Crystal	Symmetry	Case	Functional	Remark	Result
clean RuAl(110)	-	surface Al atom (bonded to 6 Ru and 3 Al, and to Si of the adsorbate; 0.1 Å below the adsorbate-free surface's top heavy atom; one of 2 alike) beside intact adsorbed SiH3, coverage 1.00 × 10¹⁴ cm⁻²	r2SCAN on r2SCAN+rVV10 geometries	partly dissociated, with a bond stretched by over 18%; at best metastable, as a reacted form is lower	Bader charge of Al (ground state) 1.85 e; Bader charge of Al (with the core hole, counting its charge) 0.36 e
cubic Al (aluminum)	No. 225	brittle cleavage parallel to the (100) crystallographic plane	r2SCAN	this method missed its lab check; leaves out plastic flow and lattice trapping	Griffith mode-I fracture toughness (lowest over the crack front's directions) 0.51 MPa m^0.5; Griffith mode-I fracture toughness (highest over the crack front's directions) 0.52 MPa m^0.5
unsupported (100) nanosheet comprising 6 cationic layers of orthorhombic Pca21-ZrO$_2$	-	polar axis ∥ c, 1 O removed and 1 NH put in instead at each surface of a 26 Å² cell	one-shot HSE06 on r2SCAN+rVV10 orbitals and geometries	not checked against measurements; sensitive to the arrangement of H; the k-mesh can miss a band edge	ionisation energy (mean of both faces) 6.29 eV; electron affinity (mean of both faces) 2.22 eV; computed band gap (counting any surface states) 4.07 eV
LuMo6Se8	R-3	r2SCAN structure	PBEsol + Boltzmann transport with a constant mean free path	the same calculation in r2SCAN missed its lab check; the mean Hall coefficient's sign depends on the scattering that is assumed; so anisotropic that a polycrystal's value can lie far from the mean	ordinary weak-field Hall coefficient at 295 K (negative if electron-like) (field along a) 8.35 ×10⁻¹⁰ m³/C; ordinary weak-field Hall coefficient at 295 K (negative if electron-like) (field along c) -3.18 ×10⁻¹⁰ m³/C; ordinary weak-field Hall coefficient at 295 K (negative if electron-like) (averaged over directions) 4.51 ×10⁻¹⁰ m³/C
amorphous SiBCN containing 8 atomic percent hydrogen (modeled as Si$_{28}$B$_{24}$N$_{54}$C$_8$H$_{10}$)	-	reaction Si-C + NH3 → Si-NH2 + H-C of one molecule with one Si-C bond, scission of a representative 1.81 Å bond, with 2 N and 2 C around the attacked silicon and 2 B and 2 Si around the leaving carbon, whose other bonds lie 81°, 104° and 132° from it	PBE0-D3(BJ) on r2SCAN+rVV10 geometries	the same calculation in r2SCAN+rVV10 missed its lab check on reaction energies; the glass is a bond-switching model; other bonds change too; this glass's gap and easiest reactions may be those of defects; the attacked bond doesn't fully break	reaction energy (from the free gas and the empty glass, negative if favourable) 2.72 eV
CHC(CF$_3$)O* → CF$_3$CO* + CH* on Ir(211)	-	-	harmonic transition-state theory on optB88-vdW//rev-vdW-DF2	the same calculation in rev-vdW-DF2 missed its lab check on barriers	log10 of the forward rate constant in s⁻¹ (200 °C) 3.5; log10 of the forward rate constant in s⁻¹ (300 °C) 5.2; log10 of the forward rate constant in s⁻¹ (400 °C) 6.4; log10 of the backward rate constant in s⁻¹ (300 °C, per site at unit coverages) 0.3
Rh	Fm-3m	A step (close-packed, with a square microfacet) on the (111) surface, unreconstructed, one layer high, from the vicinal (557) surface with terraces 13.1 Å wide	LDA on rescaled PBEsol geometries	the same calculation in r2SCAN+rVV10 missed its lab check	step formation energy per period 595 meV; step formation energy per length 224.3 meV/Å
organosilicate glass (SiCOH) with CH3/Si = 2/3 (Si$_{27}$C$_{18}$O$_{45}$H$_{54}$ model)	-	reaction Si-CH3 + H2O → Si-OH + CH4 of one molecule with one Si-CH3 bond, scission of a representative 1.84 Å bond, with 3 O and 1 C around the attacked silicon and 3 H and 1 Si around the leaving carbon, whose other bonds lie 110°, 111° and 111° from it	rev-vdW-DF2 on r2SCAN+rVV10 geometries	not checked against measurements; the glass is a bond-switching model	energy of the molecule beside the bond before it reacts (relative to the free gas and the empty glass) -0.35 eV
an adlayer of NO on Mo(111)	-	1.2 nm² cell	optB88-vdW//rev-vdW-DF2	the surface itself rearranges; at best metastable in rev-vdW-DF2	mean adsorption energy per adsorbate (negative if bound) (11.6 per nm²) -2.93 eV; mean adsorption energy per adsorbate (negative if bound) (15.0 per nm²) -2.69 eV
H adlayer on the Ru(10-11) surface	-	0.93 nm² of surface per periodic cell	rev-vdW-DF2	-	mean formation energy per adsorbate (1.1 per nm², against H2(g)) -0.67 eV; mean formation energy per adsorbate (4.3 per nm², against H2(g)) -0.66 eV; mean formation energy per adsorbate (7.6 per nm², against H2(g)) -0.63 eV; mean formation energy per adsorbate (9.7 per nm², against H2(g)) -0.62 eV; mean formation energy per adsorbate (11.9 per nm², against H2(g)) -0.60 eV; mean formation energy per adsorbate (15.1 per nm², against H2(g)) -0.57 eV
c-silicon	-	Cl$_\text{Si}$, net charge +1 per defect, number density 1 x 10^20/cm^3, scattering by free charge carriers excluded	r2SCAN + T-matrix and Boltzmann transport	this method missed its lab check on dopants that give free carriers; rough, as its electronic state depends on the k-points; rough, as an atom is too loosely held to be harmonic; its structure depends on the supercell's size	reduction of the lattice thermal conductivity at 300 K 65 %; added thermal resistivity at 300 K 11 m K/kW
pristine (0001) facet of α-phase Al$_2$O$_3$	-	C atom (bonded to 2 H and 2 C; one of 2 alike) of intact adsorbed Ru(EtCp)2, coverage 0.73 × 10¹⁴ cm⁻²	HSE06 ΔSCF on r2SCAN+rVV10 geometries	not checked against measurements	core-level C 1s binding-energy shift (relative to C bonded to 2 H and 2 C in gaseous Ru(EtCp)2) -0.03 eV
β-Si3N4(0001) with 6.0 OH and 6.0 NH per nm², carrying the product of Mo(CO)6 → Mo(CO)5* + CO	-	reaction Mo(CO)5* + H2 → Mo(CO)5(H2) (which leaves the surface), cell footprint 1.50 nm²	ωB97M-V//r2SCAN+rVV10	not checked against measurements; the slab has a lower form	reaction energy (from the separated reactants to the adsorbed products) -0.18 eV; reaction energy (from the separated reactants to the separated products) 0.43 eV; desorption energy of the gaseous product 0.61 eV
amorphous 1:3:2 indium-gallium-zinc oxide	-	Ga atom (bonded to 4 O; 3.45 Å from the defect) at interstitial H (charge -1; as a hydroxyl; nearest metals Ga at 2.4 Å, Ga at 2.5 Å, Ga at 2.5 Å, Ga at 2.7 Å and In at 3.3 Å)	LAK on r2SCAN geometries	such values missed their lab check; a learned potential made the glass; it may ionize in a larger cell; metals trap two of the electrons, and in HSE06 such forms are almost never as stable as charge +1	quadrupole coupling C_Q of ⁷¹Ga 17.6 MHz
free-standing slab model of the anatase (I41/amd) TiO$_2$ (001) surface containing 5 cation layers	-	clean slab	r2SCAN+rVV10	not checked against measurements; the k-mesh can miss a band edge	electron affinity (from the bulk band edge, mean of both faces) 4.68 eV
gas-phase dissociative ionization e⁻ + InMe2(NMe3) → InMe(NMe3)⁺ + CH3 + 2 e⁻	-	-	B2GP-PLYP-D3(BJ)//ωB97X-D3(BJ)	not checked against measurements	thermochemical threshold energy at 0 K 7.54 eV
SiOCH, modeled as methylated amorphous SiO$_2$ with 2.8 Si-CH$_3$ and 1.4 OH per nm²	-	bis(diethylamino)silane adsorbed on a full inhibitor layer of (dimethylamino)trimethylsilane (bound by SiMe3(NMe2) + H* → SiC3H9* + C2H7N; 0.7 per nm²), cell footprint 1.45 nm²	r2SCAN+rVV10	not checked against measurements; one patch of a glass that a learned potential made; the slab may have a lower form	molecular adsorption energy (negative if bound) -0.76 eV
AlH(CH$_3$)Cl adsorbate on the Al/Sc-terminated Al$_3$Sc(111) facet	-	-	r2SCAN+rVV10//rev-vdW-DF2	the same calculation in rev-vdW-DF2 missed its lab check; some starts fell apart, so it may be short-lived	adsorption energy (negative if bound) -1.87 eV; formation energy (against Al(s), CH4(g), HCl(g) and H2(g)) -1.82 eV
hexagonal Y$_2$Ni$_{12}$P$_7$	No. 174	r2SCAN-relaxed structure	r2SCAN + Boltzmann transport with a constant mean free path	this method missed its lab check; so anisotropic that a polycrystal's value can lie far from the mean	ordinary weak-field Hall coefficient at 295 K (negative if electron-like) (field along a) 2.08 ×10⁻¹⁰ m³/C; ordinary weak-field Hall coefficient at 295 K (negative if electron-like) (field along c) 7.14 ×10⁻¹⁰ m³/C; ordinary weak-field Hall coefficient at 295 K (negative if electron-like) (averaged over directions) 3.77 ×10⁻¹⁰ m³/C
B-tantala	-	Re$_\text{Ta}$	DD-RSH-CAM	-	emission width at 300 K (hole capture at charge +1) 0.78 eV
AlN(0001) with its top Al layer fully capped by NH$_2$ and NH$_3$ in a 3:1 ratio	-	intact adsorbed BCl3, coverage 1.00 × 10¹⁴ cm⁻²	r2SCAN on r2SCAN+rVV10 geometries	the slab has an unscreened polarization field	shift of the vacuum level by the adsorbate (relative to the adsorbate-free surface) 1.77 eV
bare TiN(100)	-	reaction Zr(NMe2)4 → C8H23N4Zr* + H* (by C-H scission, on the surface's metal atoms; Zr(NMe2)4 = tetrakis(dimethylamido)zirconium) at a full inhibitor layer of aniline (bound by aniline → C6H6N* + ½ H2; 4.5 per nm²), 1.78 nm² cell	optB88-vdW//r2SCAN+rVV10	not checked against measurements; a higher saddle may lie on the way; an unconfirmed saddle	transition-state energy (relative to the separated reactants) 2.15 eV; shift of the transition-state energy by the inhibitor (inhibited less uninhibited surface, each at its best site) 4.14 eV
gas-phase dissociative ionization e⁻ + PtMe2 → PtMe + CH3⁺ + 2 e⁻	-	-	B2GP-PLYP-D3(BJ)//ωB97X-D3(BJ)	not checked against measurements; includes a large, rough spin-orbit shift	thermochemical threshold energy at 0 K 12.54 eV
H2O2 adsorbed on bare CoSi2(111), ending in a Si-Co-Si trilayer	-	coverage 0.91 per nm², intact	r2SCAN+rVV10	at best metastable, as a reacted form is lower in r2SCAN+rVV10	net Bader charge on the adsorbate -0.04 e; work function change on adsorption -0.22 eV
the aqueous equilibrium [Al(SO4)(H2O)5]⁺ + SO4²⁻ ⇌ [Al(SO4)2(H2O)4]⁻ + H2O	-	ligand, in any protonation state: sulfate	ωB97M-V/C-PCM//B3LYP-D4 with no outer waters	the same calculation in ωB97M-V/SMD missed its lab check	log10 of the binding constant at 25 °C 21.5
Zn/Hf co-substituted wurtzite AlN with cation-site fractions of 8.33% Zn and 8.33% Hf	-	(0001) thin film under +1% biaxial strain, one quasirandom Al$_{40}$Zn$_4$Hf$_4$N$_{48}$ supercell	r2SCAN+rVV10	-	effective coordination number of Al 4.0; mean bond length of Al 1.903 Å; effective coordination number of Zn 3.9; mean bond length of Zn 2.047 Å; effective coordination number of Hf 4.0; mean bond length of Hf 2.046 Å
monoclinic hafnia	-	As$_\text{O}$, O site surrounded by 4 Hf atoms averaging 2.20 Å away, m$_{tot}$(q = +3) = 0 μB, m$_{tot}$(q = +2) = 1 μB, q = +2 not in its ground-state configuration	HISS	it has rearranged away from the named sites; one charge is never the lowest (negative U); such values missed their lab check	vertical emission energy if radiative (electron capture at charge +3) 0.50 eV; vertical photoionization energy (electron release from charge +2) 4.29 eV
amorphous 3:1:1 indium-gallium-zinc oxide	-	O atom (bonded to 2 Ga and 1 Zn at 1.83 to 1.97 Å), quenched structure 4, no defects	LAK on r2SCAN geometries	such values missed their lab check; a learned potential made the glass	quadrupole coupling C_Q of ¹⁷O 4.32 MHz
hawleyite (cadmium sulphide)	-	Co$_\text{i}$	r2SCAN with HSE06 band edges	a lower state may be missing	zero phonon line (hole capture at charge +1) 1.26 eV; relaxation energy (hole capture at charge +1) 0.90 eV; mean phonon energy (hole capture at charge +1) 15 meV; lower bound on the Huang Rhys factor (hole capture at charge +1) 59.4; classical barrier to nonradiative capture (hole capture at charge +1) 0.04 eV
adsorbed TaBr$_3$ on Si-terminated TaSi$_2$(10-12)	-	-	detailed balance with unit sticking on optB88-vdW//rev-vdW-DF2	the same calculation in rev-vdW-DF2 missed its lab check on binding energies; the surface itself rearranges	log10 of the desorption rate constant in s⁻¹ (200 °C) -28.2; log10 of the desorption rate constant in s⁻¹ (300 °C) -20.0; log10 of the desorption rate constant in s⁻¹ (400 °C) -14.3
clean Cu(111)	-	MoCl5 adsorbed on a full inhibitor layer of ethanol (bound by EtOH → C2H5O* + ½ H2; 4.7 per nm²), 1.48 nm² periodic slab, gas held at 10 Pa	transition-state theory on r2SCAN+rVV10	not checked against measurements; the inhibitors move aside, over an unknown barrier; with estimated vibrations	log10 of the equilibrium fractional coverage by the intact molecule, ignoring reactions (400 °C) 0.0
amorphous 10:1:1 indium-gallium-zinc oxide	-	In atom (bonded to 6 O; 3.53 Å from the defect) at an O vacancy (charge +2; the missing O was bonded to 3 In; nearest metals In at 1.9 Å, In at 2.2 Å, In at 2.6 Å, In at 3.5 Å and In at 3.7 Å)	r2SCAN	such values missed their lab check, which had only other elements; a learned potential made the glass; the structure isn't a minimum in HSE06; includes a lasting rearrangement of the glass	quadrupole coupling C_Q of ¹¹⁵In -206 MHz; field-gradient asymmetry η 0.69